Simulation summary

HSE06 run on hexagonal GaN, Na dopant on a Ga site (Na_Ga), charge 0, spin 1, about Cs symmetry, nucleus: Ga with 4 N at 1.93 to 1.94 Å, 1.94 Å from the atom with the most spin, mean of 2 alike, the lower in isotropic coupling's size of 2 such (remark: the isotropic part lacks core polarization) finished: isotropic ⁶⁹Ga hyperfine coupling a = -48.8 MHz, axial ⁶⁹Ga hyperfine coupling b (A∥ = a + 2b) = 0.45 MHz
HSE06 run on InGaZnO4 (P2/m, No. 10), N–Ga complex (N_O–Ga_Zn), Ga and Zn ordered in rows, charge +1, spin 1/2, on the O site with 2 Ga and 2 Zn at a mean 2.03 Å, about Cs symmetry, nucleus: Ga with 3 O at 1.86 to 1.91 Å and 1 N at 1.93 Å, part of the defect, 1.93 Å from the atom with the most spin (remark: the isotropic part lacks core polarization) finished: isotropic ⁶⁹Ga hyperfine coupling a = -122 MHz, axial ⁶⁹Ga hyperfine coupling b (A∥ = a + 2b) = 1.81 MHz
DD-PBE0 on HSE06 geometries run on β-Ga2O3 (C2/m), Mn on Ga's site, charge +1, spin 3/2, on the Ga site with 6 O at a mean 2.00 Å, about Cs symmetry, nucleus: Ga with 4 O at 1.82 to 1.89 Å, 3.31 Å from the atom with the most spin (remark: the isotropic part lacks core polarization) finished: isotropic ⁶⁹Ga hyperfine coupling a = 6.91 MHz, axial ⁶⁹Ga hyperfine coupling b (A∥ = a + 2b) = 0.87 MHz
r²SCAN on HSE06 geometries run on zinc-blende GaP (F-43m), vacancy of P, charge +2, spin 1/2, about C3v symmetry, nucleus: Ga with 3 P at 2.31 Å, with the most spin, mean of 3 alike (remark: this charge is never the stable one; the isotropic part lacks core polarization; in a test radical the isotropic part was over 25% off the all-electron value) finished: isotropic ⁶⁹Ga hyperfine coupling a = 71.7 MHz, axial ⁶⁹Ga hyperfine coupling b (A∥ = a + 2b) = 30.8 MHz
HSE06 run on zinc-blende GaAs (F-43m), N on As's site next to a vacancy of Ga, charge -2, spin 1/2, about C1 symmetry, nucleus: Ga with 4 As at 2.47 to 2.50 Å, 5.77 Å from the atom with the most spin (remark: the isotropic part lacks core polarization) finished: isotropic ⁶⁹Ga hyperfine coupling a = 42.4 MHz, axial ⁶⁹Ga hyperfine coupling b (A∥ = a + 2b) = 11.2 MHz